First-principles data

Q: What does r2SCAN give for MgHg2Be2Te5 (space group R3m, No. 160) (at p = 2 GPa)?
A: The change in volume is -4.039 %.

Q: What does HSE06 give for Na3Ba3As2Bi (space group P-62m) (at 3 GPa)?
A: The change in volume is -8.045 %.